We ran MN12-SX on Ca2MgSe3 (No. 164) and found that its calculated bandgap energy is 3.35 eV.